DFT results

a lone Ag adatom on Ag(111) strained biaxially by +3% was studied in transition-state theory on RPBE with r2SCAN+rVV10's prefactor (remark: not checked against measurements; only a scale, as the barrier is under 3 kT), where its adatom hop rate per path along the easy diffusion direction at 25 °C equals 1.4e+11 s⁻¹, its adatom hop rate per path along the easy diffusion direction at 100 °C equals 2.2e+11 s⁻¹, its adatom hop rate per path along the easy diffusion direction at 250 °C equals 3.7e+11 s⁻¹ and its adatom hop rate per path along the easy diffusion direction at 400 °C equals 5e+11 s⁻¹.
Within HISS, interstitial Ir in beta-Si3N4 (P63/m) (net spin 1 μB at charge +2 and 2 μB at charge +1) (remark: the carrier changes its orbital on the way; from an extrapolated curve; such barriers missed their lab check, and real ones can be far lower) is found to have a ΔEb for hole capture, q = +1 (classical, from potential energy curves along the configuration coordinate) of 0.11 eV.
A surface Si atom (bonded to 3 Co and Si, and to S of the adsorbate; 0.1 Å above the adsorbate-free surface's top heavy atom; one of 2 alike) beside reacted COS (split into CO (on Co) and S (on Co and Si)) on (111)-oriented CoSi2 with a bare surface ending in the atomic planes Si, Co, Si (coverage = 0.91/nm2) was studied in r2SCAN+rVV10 (remark: other products may be lower), where its minimum bond distance r_min(Si–Co) equals 2.26 angstrom, its max. Si-Co bond distance equals 2.32 angstrom, its interatomic distance between bonded Si atoms equals 2.60 angstrom and its Si–S(ads) bond length equals 2.34 angstrom.
Within ωB97M-V/SMD//B3LYP-D4 with no outer waters, the neutral complex [V(OH)3(H2O)3] in water (oct., spin mult. 3) is found to have a smallest Wiberg bond order among the V–OH bonds of 0.59, a largest V–O(hydroxo) Wiberg bond index of 0.70, a smallest V–O(water) Wiberg bond index (WBI) of 0.18 and a highest Wiberg bond index (WBI) between V and a coordinated water molecule of 0.27.
gaseous ZnPh (name: phenylzinc) was studied in binary-encounter-Bethe (BEB) theory on Hartree-Fock orbitals with an ωB97M-V threshold (remark: not checked against measurements), where its peak value of the total electron ionisation cross-section Q_ion equals 15.6 Å² and its electron energy at the peak of the ionisation cross section equals 72 eV.
O-site vacancy in amorphous quaternary In–Ga–Zn–O, In:Ga:Zn = 1:3:2 (simulation cell of 168 atoms, sample ID 2) was studied in HSE06 (remark: a learned potential made the glass; not checked against measurements), where its long-range diffusion barrier relative to the most stable site, q = +2 equals 1.95 eV.
Within CCSD(T)//ωB97X-D3(BJ), the gas-phase ion-pair formation e⁻ + GeH3(CF3) → GeH3⁺ + CF3⁻ + e⁻ (remark: not checked against measurements) is found to have a 0 K thermochemical threshold energy of 9.51 eV.
Within r2SCAN, interstitial H next to interstitial H in cubic BAs (F-43m) (charge 0, C3v symmetry, atom: the defect's H nearest to As, with 1 As and 1 B as neighbours) (remark: the cell may be too small) is found to have a bond angle θ(As-H-B) of 180 deg.
the gas-phase ion-pair formation e⁻ + IrCp(C4H6) → IrCp⁻ + 1,3-C4H6⁺ + e⁻ (ligand: butadiene) was studied in B2GP-PLYP-D3(BJ)//ωB97X-D3(BJ) (remark: not checked against measurements), where its 0 K thermochemical threshold energy equals 12.69 eV.
Within ωB97M-V//ωB97X-D3(BJ), the dissociation of TeCl(NCO) into Te(NCO) and Cl in the gas phase (remark: not checked against measurements) is found to have a dissociation energy at 0 K of 2.53 eV.
Within r2SCAN+rVV10//rev-vdW-DF2, the AlBrCl2* → AlBrCl* + Cl* step on the Al-terminated γ-TiAl(110) slab (remark: the same calculation in rev-vdW-DF2 missed its lab check; the slab's lower magnetic state isn't used) is found to have an Ea from the adsorbed reactant of 0.24 eV and an ETS relative to the gas-phase reactant of -1.92 eV.
Within HSE06-D3(BJ)//r2SCAN+rVV10, the reaction O-H* + MoO2Cl2 → O-MoO2Cl* + HCl (first ligand exchange) on hydroxylated anatase TiO2(001), with 4.7 terminal OH per nm² (1.28 nm² cell) (remark: not checked against measurements) is found to have a reaction energy ΔE, separated reactants → separated products of -0.34 eV, an energy change from the separated reactants to the separated products, at the energetically preferred site found of -0.58 eV, a product-complex energy relative to the separated reactants (products adsorbed, not yet desorbed) of -0.86 eV and a desorption energy of the gaseous product of 0.52 eV.